We ran DFT-PBE on CoMo3N4 in P-3m1 and found that its volume per atom is 9.8 Å³/atom.

We ran DFT-r2SCAN on N1 Ti1 Zr2 in Cmcm and found that its volume per atom is 16.6 Å³/atom.

We ran DFT-r2SCAN on TeSeO3 in Pnma and found that its volume per atom is 15.0 Å³/atom.

We ran DFT-r2SCAN on MoCr2Co2Be18 in Fd-3m and found that its volume per atom is 9.2 Å³/atom.